First-principles data

Compound & Space group & Case & Theory & Result & measured \\
\hline
orthorhombic ReMoS$_2$Te$_2$ & Imm2, orthorhombic & - & RPBE & density of electronic states g(E) within roughly 0.4 eV on either side of the Fermi level 0.399 states/eV per atom & - \\
beta-Sn$_3$N$_4$ & - & - & r2SCAN & cell length a 8.856 Å; c 3.439 Å; crystal density 5.859 g/cm^3; mean nearest-neighbor separation 2.032 Å; separation of the closest pair of atoms 2.028 Å & Sn3N4 (γ, spinel, Fd-3m): density = 7.42 g/cm³ \\
trigonal GaInCu$_2$O$_4$(10-10) & P-3m1, trigonal & 8.2 Å thick film & PBEsol & ionization energy 5.03 eV & - \\
Hf3C2N & Immm & (001) surface, 14.5 Å film & PBEsol & E$_{vac}$ − E$_F$ 3.87 eV & - \\
kawazulite (Bi$_2$Te$_2$Se) & - & ultrathin sheet, 1 layer thick & r2SCAN+D3(BJ) & harmonic mean of the directional hole effective masses 0.340 m₀ & - \\
3R-NbS2 & R3m & sheet, 2 layers & PBE+D3(BJ) & E$_{vac}$ − E$_F$ 6.07 eV & - \\
AgCuAl2 & P4mm & (110) surface, 4.0 Å film & PBEsol & surface energy σ 1.22 J m-2 & - \\
Ti2NbN3 & I4/mmm & (001) surface, 6.4 Å film & r2SCAN+rVV10 & E$_{vac}$ − E$_F$ 3.04 eV & - \\
GaInTe$_2$ & - & neutral In-on-Te antisite defect (In$_{\mathrm{Te}}$) (next to 3 Ga) in a sheet, 36-atom simulation cell & PBEsol & geometric thickness (center to center of the outermost atoms) 5.360 Å; mean outward relaxation of the nearest neighbours around the defect 0.141 Å; maximum atomic displacement in the host lattice 0.192 Å & - \\
vulcanite (CuTe) & Pmmn & sheet, 1 layer & PBE+D3(BJ) & density of electronic states g(E) within roughly 0.2 eV on either side of the Fermi level 0.312 states/eV per atom & - \\
Ta3CrSe8 & - & sheet & PW91 & E$_{vac}$ − E$_F$ 4.77 eV & - \\
AuAg5 & P-3m1 & neutral Ag interstitial, 24-atom cell, Au-rich & SevenNet-l3i5 (machine-learned potential) & E$_{form}$ 3.79 eV & - \\
alpha-GeTe & R3m & (11-20) surface, 10.4 Å film & PBEsol & mean nearest-neighbor separation 2.720 Å; z$_{max}$ − z$_{min}$ of the slab's atomic positions 8.227 Å; separation of the closest pair of atoms 2.631 Å & - \\
hexagonal GaP & - & neutral P self-interstitial (P$_{\mathrm{i}}$), 36-atom supercell, Ga-rich conditions & PBEsol & E$_{form}$ 4.06 eV & - \\
TiTaSi4 & F222 & - & SevenNet-l3i5 (machine-learned potential) & average volume per atom 14.5 Å³/atom & - \\
Na2Te & Pnma & (010) surface, 4.8 Å film & PBE & ionization energy 3.81 eV & - \\
orthorhombic ZrSi$_2$(001) & Fddd, orthorhombic & 6.7 Å thick film & PET-OMAD-S (machine-learned potential) & surface energy σ 1.75 J m-2 & - \\
trigonal europium cadmium arsenide EuCd2As2 & P-3m1, no. 164 & - & MACE-MPA-0 (machine-learned potential) & average volume per atom 25.5 Å³/atom & - \\
monoclinic Al$_7$Cu & P2/m, monoclinic & neutral Cu-site vacancy (V$_{\mathrm{Cu}}$), 32-atom supercell, Al-rich conditions & PBEsol & E$_{form}$ 0.67 eV & - \\
ZrTiSi4 & P2/c & (001) surface, 6.4 Å film & r2SCAN & density of electronic states g(E) within roughly 0.2 eV on either side of the Fermi level 0.445 states/eV per atom & - \\
HfNi2Si2 & I4/mmm & (100) surface, 3.7 Å film & PBEsol & density of electronic states g(E) within roughly 0.2 eV on either side of the Fermi level 0.619 states/eV per atom & - \\
monoclinic BiTl$_2$SbSe$_4$(010) & C2/m, monoclinic & 4.2 Å thick film & PBEsol & ionization energy 4.86 eV & - \\
orthorhombic CoFe$_3$B$_4$ & Imm2, orthorhombic & - & MACE-MPA-0 (machine-learned potential) & average volume per atom 7.8 Å³/atom & - \\
orthorhombic Ni$_2$LaSiGe & Fmm2, orthorhombic & - & PBEsol & crystal density 7.242 g/cm^3; mean nearest-neighbor separation 2.489 Å; average distance from Ge to its 5 nearest neighbors 2.422 Å; average distance from Si to its 5 nearest neighbors 2.366 Å & - \\